DFT results

formula & space group & case & method & energy of formation [eV per atom] \\
\hline
Sc4AsTeSeS & Imma, no. 74 & Imma order with 100% unlike pairs & BEEF-vdW & -1.49 \\
tantalum germanide Ta$_2$Ge & I4/mcm, No. 140 & - & DFT-r2SCAN & -0.33 \\
Sc$_3$VIr$_4$ intermetallic & R$\bar{3}$m, No. 166 & - & SevenNet-0 (machine-learned potential) & -0.87 \\
sodium lanthanum arsenide Na$_3$LaAs$_2$ & P$\bar{3}$m1, No. 164 & - & RPA@r²SCAN & -0.86 \\